Compound; Symmetry; System; Theory; Remark; Result; measured
BaLi₄Se₂I₂; P4/mmm; -; PBE; -; bulk modulus B_0 22 GPa; -
HfSiC₂; P3m1; (112̄0) surface plane, 10.1 Å film; r2SCAN; -; conduction band minimum below the vacuum level 2.29 eV; -
ordered Ge₀.₅Si₀.₅O₂; Cc; -; MACE-MPA-0 (machine-learned potential); -; formation energy from the elements -2.37 eV/atom; -
ScIn2GaO6; R3; -; LDA; -; cell volume per atom 11.4 A^3/atom; -
Ti₄NbTaHf₂O₁₆; Imm2; -; HSE06; -; maximum site-projected spin moment 0.537 Bohr magnetons; -
ordered Sn₁.₅Ge₀.₅C; P3m1; -; PBEsol; -; "a-axis length 3.730 Å; c-axis length 9.718 Å"; -
NbTiO₄; I4̄m2; (100) surface plane, 3.9 Å film; PBEsol; -; "mean nearest-neighbour distance 1.865 Å; vertical distance between the film's topmost and bottommost nuclei 2.311 Å; minimum nearest-neighbour distance 1.779 Å"; -
Zn₆SSe₅; P3m1; neutral native Zn interstitial (Znᵢ), 48-atom cell; PBEsol; -; largest displacement magnitude among host-lattice atoms 0.270 Å; -
NaS2; I-42d; -; HSE06@PBE; -; calculated min. direct gap 3.076 eV; -
ordered Hf₀.₅Zr₀.₅O₂; P2₁/c; (001) surface plane, 5.4 Å film; HSE06@PBE; -; calculated min. direct gap 5.234 eV; -
ordered Hf₀.₅Ti₀.₅O₂; Pmn2₁; neutral Ti vacancy defect (VTi), 24-atom cell; PBE; -; "average outward displacement of the defect's nearest neighbors 0.400 Å; largest displacement magnitude among host-lattice atoms 1.250 Å"; -
ordered ZnS₀.₇₅Se₀.₂₅; Pmm2; -; LDA; -; orientationally averaged effective hole mass (harmonic average) 0.310 mₑ; -
AlGaAsSb; R3m; Al-site Pb (PbAl), 1 in 7; MACE-MPA-0 (machine-learned potential); -; substitution energy 1.03 eV; -
ordered Sn₀.₅Ge₀.₅; R3̄m; neutral O in an interstitial position (Oᵢ), 28-atom cell, Sn-rich; SCAN; doubtful: it includes the strain energy of another functional's geometry; defect formation energy -1.67 eV; -
hafnium diselenide; P6₃/mmc; atomically thin sheet, 1 layer; r2SCAN; -; calculated band gap 1.20 eV; bulk HfSe2 (phase not stated): band gap = 1.13 eV (indirect, bulk)
ordered W₀.₅Mo₀.₅Se₂; Pmma; atomically thin sheet, 2 layers; PBE+D3(BJ); -; energy of cleavage 0.59 J m-2; -